clean RuAl(110), surface Ru atom (bonded to 6 Al and 4 Ru, and to I of the adsorbate; level with the adsorbate-free surface's top heavy atom; one of 4 alike) beside intact adsorbed TiI4, coverage 1.00 × 10¹⁴ cm⁻² by RPBE ΔSCF on r²SCAN+rVV10 geometries (remark: its lab check passed, but had no case like this; partly dissociated, with a bond stretched by over 18%; at best metastable, as a reacted form is lower) -> Ru 3d5/2 BE shift from the substrate signal 0.02 eV